DFT results

Task: estimate the DFT-LDA result for orthorhombic CdMg₃O₄ (Amm2).
Answer: formation energy -2.49 eV/atom

Task: estimate the GGA-PBE result for brookite TiO₂.
Answer: computed direct gap E_g,dir 2.311 eV
As measured, TiO2 (Pbca) has a band gap of 3.2 eV (brookite, direct).

Task: estimate the r2SCAN+rVV10 result for orthorhombic CoNiGeSi (Pmn2₁).
Answer: formation energy -0.33 eV/atom

Q: What does GGA-PBEsol give for the (10-10) surface of Zr2VN3 (P-3m1) (8.1 Å film) (remark: doubtful)?
A: The mean nearest-neighbour distance is 2.054 Å, the slab thickness d between the centres of the outermost atoms is 6.983 Å and the shortest interatomic distance d_min is 1.853 Å.

Task: estimate the DFT-LDA result for half-Heusler ScPtBi.
Answer: atomic volume 21.9 A^3/atom

Task: estimate the GGA-PBEsol result for a (110) slab of tetragonal YPaO₄ (I4₁/amd) (3.8 Å thick).
Answer: γ_surf 1.14 J/m^2

Task: estimate the GGA-PBE result for tetragonal HfZrC₂ (P4/mmm).
Answer: atomic volume 12.8 A^3/atom

Task: estimate the GGA-PBEsol result for a V_O⁰ center (2-fold site) in orthorhombic ZrO₂ (Pnma) (24-atom cell, O-rich growth conditions).
Answer: defect formation enthalpy ΔH_f 6.56 eV

Q: What does GGA-PBEsol give for the (001) surface of ZrSb (P213) (8.4 Å film)?
A: The mean nearest-neighbour distance is 2.886 Å, the slab thickness d between the centres of the outermost atoms is 7.029 Å and the shortest interatomic distance d_min is 2.866 Å.

Q: What does MACE-MPA-0 (machine-learned potential) give for triclinic Al₅SbP₃As (P1)?
A: The modulus of rigidity (Hill average) is 40.12 GPa, the E_VRH is 104.0 GPa, the frequency of the highest optical mode at Γ in the computed cell is 397.3 1/cm and the ΔH_mix relative to Al₅P₄As (I4̄) and Al₅Sb₄As (I4̄) is 20.32 meV per atom.

Task: estimate the GFN1-xTB (tight binding) result for monoclinic Si₈GeC₇ (Pm).
Answer: D(E) averaged from about 0.4 eV below to about 0.4 eV above E_F 0.112 states/eV per atom

Task: estimate the PBE+D3 result for a Ge_Ga center in orthorhombic Ga (Cmce) (site fraction 1/32) (remark: doubtful).
Answer: D(E) averaged from about 0.4 eV below to about 0.4 eV above E_F 0.240 states/eV per atom